Computed values

Calculations on orthorhombic HgAlSiAs$_3$ in C222 with r2SCAN+rVV10 yield a ρ$_{calc}$ of 5.68 g/cm3, an energy above the convex hull of competing phases of 84 meV/atom and a cohesive energy (E$_{coh}$) of 3.25 eV per atom.